Q: What does ωB97M-V//ωB97X-D3(BJ) give for the gas-phase dissociation SiCl4(PMe3)⁺ (in loosely held pieces) → SiCl3(PMe3) + Cl⁺ (remark: not checked against measurements)?
A: The dissociation energy at 0 K is 9.63 eV.

Q: What does ωB97M-V//ωB97X-D3(BJ) give for loss of NH₂ from gas-phase GaCl(NH₂)₂⁺ to form GaCl(NH₂)⁺ (remark: not checked against measurements)?
A: The dissociation energy at 0 K is 1.85 eV.

Task: estimate the ωB97M-V//ωB97X-D3(BJ) result for MoCl₂I⁺ → MoCl₂⁺ + I (gas phase) (remark: not checked against measurements).
Answer: dissociation energy at 0 K 2.35 eV

Q: What does ωB97M-V//ωB97X-D3(BJ) give for the gas-phase dissociation PH2Ph⁺ → PHPh + H⁺ (remark: not checked against measurements)?
A: The dissociation energy at 0 K is 8.39 eV.

Q: What does ωB97M-V//ωB97X-D3(BJ) give for the gas-phase dissociation MeSH⁺ → CH2SH⁺ + H (parent molecule: methanethiol) (remark: not checked against measurements)?
A: The dissociation energy at 0 K is 2.18 eV.

Task: estimate the ωB97M-V//ωB97X-D3(BJ) result for the gas-phase dissociation GeHF3⁺ → GeF3 + H⁺ (remark: not checked against measurements).
Answer: dissociation energy at 0 K 3.78 eV

Q: What does ωB97M-V//ωB97X-D3(BJ) give for the gas-phase dissociation InF3(SMe2)⁺ (in loosely held pieces) → InF2(SMe2)⁺ + F (remark: not checked against measurements)?
A: The dissociation energy at 0 K is 2.57 eV.

Task: estimate the ωB97M-V//ωB97X-D3(BJ) result for the gas-phase dissociation Sc(SiH3)Cl2⁺ (rearranged) → ScCl2⁺ + SiH3 (remark: not checked against measurements; unsure, as CCSD(T) disagrees).
Answer: dissociation energy at 0 K 1.72 eV